Simulation summary

## Cu2 La4 O1 (I4/mmm, No. 139), S incorporated on the O sublattice, 1/5 substitution
DFT-PBEsol results
substitution energy: 2.90 eV

## L21 ScNi2Al, Cu incorporated on the Ni sublattice, 1/16 substitution
DFT-PBEsol results
substitution energy: 0.48 eV

## PtNi2CuAl4 (P4mm), Ge substituting for Al (next to 6 Al and 8 Ni), 1 in 16
DFT (r2SCAN) results
lattice constant a: 2.930 Å
lattice constant c: 11.85 Å
mean distance from the doped site to its 14 nearest neighbours: 2.659 Å
change in volume per atom: 0.100 %

## Cu9 Mg2 Y1 (C2/m, No. 12), neutral Cu-on-Mg antisite defect, 36-site supercell
optB88-vdW results
density of states within about 0.4 eV of the Fermi level: 0.398 states/eV per atom